## Ba2BiNbO6 in I4/m, neutral Nb_Bi, 40-atom supercell
TM results
remark: doubtful: the moment doesn't fit the electron count, so bands are partly filled on this k-mesh
total spin magnetic moment of the cell: 1.778 μB
max. atomic spin moment ms: 0.862 μB

## LaNiO6At in P312, neutral La_i, 27-atom supercell
PBEsol+SOC results
total spin magnetic moment of the cell: 2.998 μB
max. atomic spin moment ms: 0.706 μB
highest atom-resolved orbital moment mL in absolute value: 0.074 μB

## Ca2HgBr6 in C2/m, neutral v_Ca, 27-atom supercell
LDA results
total spin magnetic moment of the cell: 2 μB
max. atomic spin moment ms: 0.300 μB

## In4P3Sb in Pmm2, Fe substituting for In (next to 2 P and 2 Sb), 1 in 16
r2SCAN+rVV10 results
total spin magnetic moment of the cell: 3.016 μB
max. atomic spin moment ms: 2.951 μB

## Al6C3N2 in R-3m, As substituting for Al (next to 3 C), 1 in 18
r2SCAN results
remark: doubtful: the moment doesn't fit the electron count, so bands are partly filled on this k-mesh
total spin magnetic moment of the cell: 0.688 μB
max. atomic spin moment ms: 0.037 μB

## KLiS in P63/mmc, Br_S, 1/8 substitution
WC results
remark: doubtful
total spin magnetic moment of the cell: 0.110 μB
max. atomic spin moment ms: 0.001 μB

## MgZn7S4Se4 in P3m1, I substituting for Se (site 3 of 4), 25% I
PBEsol results
remark: doubtful
total spin magnetic moment of the cell: 0.469 μB
max. atomic spin moment ms: 0.103 μB

## Tl2SeI4 in I4/mmm, neutral v_Tl, 28-atom supercell
PBEsol results
remark: doubtful
total spin magnetic moment of the cell: 0.249 μB
max. atomic spin moment ms: 0.021 μB

## TiHf2NbO8 in Cmmm, neutral Li_i, 24-atom supercell
r2SCAN results
remark: doubtful
total spin magnetic moment of the cell: 3 μB
max. atomic spin moment ms: 0.557 μB

## Cs2MoOCl5 in I4mm, N substituting for O, 1 in 4
r2SCAN+D3(BJ)-ATM results
total spin magnetic moment of the cell: 3 μB
max. atomic spin moment ms: 0.480 μB

## InAlCl6, S substituting for Cl in a sheet, 1 in 24
PBEsol results
total spin magnetic moment of the cell: 1 μB
max. atomic spin moment ms: 0.616 μB

## TeO3 in R-3c, Ta substituting for Te, 1 in 8
TASK results
total spin magnetic moment of the cell: 0.998 μB
max. atomic spin moment ms: 0.054 μB

## Rb2InBiBr6 in R3, Ba substituting for Rb (site 1 of 2), 1 in 6
LDA results
remark: doubtful: the moment doesn't fit the electron count, so bands are partly filled on this k-mesh
total spin magnetic moment of the cell: 0.721 μB
max. atomic spin moment ms: 0.182 μB

## RbYTl2Cl6 in R3, neutral Cu_i, 30-atom supercell
r2SCAN results
remark: doubtful
total spin magnetic moment of the cell: 0.307 μB
max. atomic spin moment ms: 0.058 μB

## KCa2O6I in R3, neutral Ca_I, 40-atom supercell
BLYP results
total spin magnetic moment of the cell: 4.999 μB
max. atomic spin moment ms: 0.878 μB

## Li2PdBr6 in P-31m, neutral Li_i, 27-atom supercell
r2SCAN results
total spin magnetic moment of the cell: 1 μB
max. atomic spin moment ms: 0.174 μB